r²SCAN on HSE06 geometries predicts that a complex of oxygen-site nitrogen and oxygen-site fluorine in rutile germanium oxide (charge +1, spin 1/2, about C2v symmetry, nucleus: O with 3 Ge at 1.89 to 1.90 Å, 2.65 Å from the atom with the most spin, mean of 4 alike) (remark: in a test radical the isotropic part was over 25% off the all-electron value) has a ¹⁷O hyperfine coupling (Axx + Ayy + Azz)/3 of -7.21 MHz and a ¹⁷O anisotropic HFCC A_aniso (A∥ = A_iso + 2A_aniso) of -4.51 MHz.